AlSn on amorphous Al2O3 was studied in r2SCAN (remark: a learned potential made the glass), where its work function of the metal surface exposed by separating the interface equals 4.218 eV and its ideal work of separation with unrelaxed surfaces equals 1.188 J m⁻².
Within r2SCAN, a crystalline PdRu electrode on amorphous HfSiO4, interfacial oxygen 4.5 nm⁻² (remark: a learned potential made the glass) is found to have a work function of the metal surface exposed by separating the interface of 5.809 eV and an ideal work of separation with unrelaxed surfaces of 0.973 J m⁻².
a crystalline TaZn electrode on amorphous HfO2, interfacial oxygen 7 nm⁻² was studied in r2SCAN (remark: a learned potential made the glass), where its work function of the metal surface exposed by separating the interface equals 5.014 eV and its ideal work of separation with unrelaxed surfaces equals 3.098 J m⁻².
a BeMo electrode on amorphous ZrO2 was studied in r2SCAN (remark: a learned potential made the glass), where its work function of the metal surface exposed by separating the interface equals 4.064 eV and its ideal work of separation with unrelaxed surfaces equals 2.972 J m⁻².